Simulation summary

bare TiN(100) versus amorphous SiO2 with 4.1 OH per nm², initial uptake of RuO4 after the inhibitor butyl(dimethylamino)dimethylsilane (100 Pa; a layer with a one-molecule gap in each cell wherever it stays), precursor at 10 Pa
functional: transition-state theory on optB88-vdW//r²SCAN+rVV10 (no better than guessing on published processes)
remark: r2SCAN+rVV10 missed its lab check on sticking probabilities; first steps on ideal surfaces, not a film's selectivity; one patch of a glass that a learned potential made; the limits are for a further step that takes 1 s or no time; the slab has a lower form; this approach missed its lab check on selectivity; uptake on SiO2 may be too high; uptake on TiN(100) may be too high
lower limit of log10 of the uptake rate on TiN(100) over that on SiO2 (350 °C): 7.7
upper limit of log10 of the uptake rate on TiN(100) over that on SiO2 (350 °C): 9.6